Task: estimate the r2SCAN+rVV10 result for Br1 P1 Sr2 in R-3m.
Answer: shear modulus G 22 GPa and Young's modulus 55 GPa

Q: What does r2SCAN give for Co1 Tc3 in P6_3/mmc?
A: The shear modulus G is 155 GPa and the Young's modulus is 397 GPa.

Q: What does r2SCAN give for Au1 Be2 in Fd-3m?
A: The shear modulus G is 84 GPa and the Young's modulus is 214 GPa.

Task: estimate the r2SCAN result for Bi2 Ni1 Zr6 in P-62m.
Answer: shear modulus G 60 GPa and Young's modulus 154 GPa

Task: estimate the r2SCAN result for Sn1 Sr2 in Pnma.
Answer: shear modulus G 16 GPa and Young's modulus 40 GPa

Task: estimate the r2SCAN+rVV10 result for Li2BaMg2Si2 in R-3m.
Answer: shear modulus G 35 GPa and Young's modulus 83 GPa

Q: What does PBEsol give for In3 Sc2 in P4/m?
A: The shear modulus G is 41 GPa and the Young's modulus is 103 GPa.

Task: estimate the r2SCAN result for Ca3 Ga4 Rh4 in I-43m.
Answer: shear modulus G 37 GPa and Young's modulus 98 GPa

Task: estimate the r2SCAN result for L12 AgAu3 in Pm-3m.
Answer: shear modulus G 23 GPa and Young's modulus 66 GPa

Task: estimate the r2SCAN result for Hf4 Hg1 Rh1 in P4/mmm.
Answer: shear modulus G 57 GPa and Young's modulus 150 GPa

Q: What does r2SCAN+U+rVV10 give for Cr1 O5 P1 in P4/n?
A: The shear modulus G is 47 GPa and the Young's modulus is 110 GPa.

Task: estimate the r2SCAN result for Nb2 O11 Sb4 in P-1.
Answer: shear modulus G 34 GPa and Young's modulus 82 GPa

Task: estimate the r2SCAN+rVV10 result for H1 Hg1 S1 in P2_1/c.
Answer: shear modulus G 9 GPa and Young's modulus 22 GPa

Task: estimate the r2SCAN result for Ga4 Ta2 Y1 in I4/mmm.
Answer: shear modulus G 79 GPa and Young's modulus 199 GPa

Task: estimate the r2SCAN+rVV10 result for Ag1 P1 S1 in Pnma.
Answer: shear modulus G 17 GPa and Young's modulus 46 GPa

Task: estimate the r2SCAN result for Ni1 O4 Ta1 in P2/c.
Answer: shear modulus G 83 GPa and Young's modulus 219 GPa

Q: What does r2SCAN give for Ga3 La1 Zn1 in I4mm?
A: The shear modulus G is 39 GPa and the Young's modulus is 100 GPa.

Q: What does r2SCAN give for η-W3Fe3C?
A: The shear modulus G is 132 GPa and the Young's modulus is 339 GPa.

Task: estimate the r2SCAN+rVV10 result for Mg2 S1 Te1 in R3m.
Answer: shear modulus G 16 GPa and Young's modulus 44 GPa

Task: estimate the r2SCAN result for Sc2CdN in Cmcm.
Answer: shear modulus G 59 GPa and Young's modulus 149 GPa

Task: estimate the r2SCAN result for elpasolite Rb2KGaF6 in Fm-3m.
Answer: shear modulus G 19 GPa and Young's modulus 50 GPa

Q: What does r2SCAN give for ZnAl2Se4 in I-4?
A: The shear modulus G is 28 GPa and the Young's modulus is 69 GPa.

Task: estimate the r2SCAN result for A15 Mo3Ge in Pm-3n.
Answer: shear modulus G 128 GPa and Young's modulus 329 GPa

Q: What does r2SCAN give for Mg3 Mo4 Na2 O16 in P1?
A: The shear modulus G is 28 GPa and the Young's modulus is 73 GPa.

Task: estimate the r2SCAN+rVV10 result for cadmium orthoarsenate in P2_1/c.
Answer: shear modulus G 29 GPa and Young's modulus 78 GPa

Q: What does r2SCAN+rVV10 give for Bi2 I1 La1 O4 in P4/mmm?
A: The shear modulus G is 39 GPa and the Young's modulus is 98 GPa.

Task: estimate the r2SCAN result for Co4 Ge1 Mn3 in I4/mmm.
Answer: shear modulus G 116 GPa and Young's modulus 293 GPa

Q: What does PBEsol give for C3 Cr1 Sc3 in Cmcm?
A: The shear modulus G is 81 GPa and the Young's modulus is 206 GPa.

Task: estimate the r2SCAN+U+rVV10 result for orthorhombic trinickel bis(arsenate).
Answer: shear modulus G 78 GPa and Young's modulus 200 GPa

Q: What does r2SCAN give for Mg2 S1 Se2 Zn1 in Cmc2_1?
A: The shear modulus G is 21 GPa and the Young's modulus is 57 GPa.

Task: estimate the r2SCAN result for ZnMn2Te4 in Fd-3m.
Answer: shear modulus G 16 GPa and Young's modulus 43 GPa

Task: estimate the PBEsol result for La3 Li1 Se4 in Pm-3m.
Answer: shear modulus G 34 GPa and Young's modulus 87 GPa